PBEsol run on ZnNiRh4(100) surface (#12), t_film = 13.0 Å finished: surface energy = 2.04 J/m2
vdW-DF-cx run on SnIn2Rh2(100) surface (#127), t_film = 3.5 Å finished: work function = 4.30 eV
r2SCAN run on HfCuSn (P31m), Zn substituting for Cu, 1 in 9 finished: density of states within about 0.4 eV of the Fermi level = 0.426 states/eV per atom
PBEsol run on tin dioxide (#227) finished: bulk modulus = 89 GPa [measured: SnO2 (rutile, P42/mnm): bulk modulus = 203 GPa]
r²SCAN+SOC run on Y6Sb2AsTe3 (#2), point defect V_Te^{×} (site 2 of 2), 36-atom host supercell, chemical potentials taken from the elemental phases (remark: doubtful: it includes the strain energy of another functional's geometry) finished: formation energy = 4.10 eV
PBEsol run on ordered Hf0.5Zr0.5Ag (#99) finished: elastic constant C33 = 168.4 GPa, elastic constant C44 = 81.90 GPa, Poisson's ratio (Hill average) = 0.307
PBEsol run on Ni4TiMg (#216), point defect Co_Ni, sublattice concentration 1/16 finished: substitution energy = 0.25 eV
r2SCAN run on Rh2Cr(0001) surface (#194), t_film = 19.1 Å finished: mean distance to the nearest neighbour = 2.503 Å, distance between the film's outermost nuclei = 16.70 Å, shortest distance between two atoms = 2.478 Å